Computed values

| Crystal | Space group | Case | Functional | Remark | Result |
|---|---|---|---|---|---|
| alpha-alumina | R-3c, No. 167 | V_Al defect, spin magnetic moments of 3 and 2 μB in charge states 0 and -1, respectively | r²SCAN | the spin is unsure | configuration coordinate displacement ΔQ for the 0/-1 transition 0.78 amu^½ Å; max. atomic displacement, 0/-1 0.05 Å |
| iridium monosilicide (IrSi) | Pnma, No. 62 | V_Si–N complex, N next to 4 Ir, host Ir displaced off the lattice sites, including the vacancy's formation, N taken from NH3 with release of H2, removed Si referred to the pure element | RPBE on rescaled r2SCAN geometries | not checked against measurements | dissolution energy neglecting zero-point vibrations 5.23 eV; solution energy with zero-point vibrational energy (ZPVE) evaluated at the r2SCAN level 4.83 eV |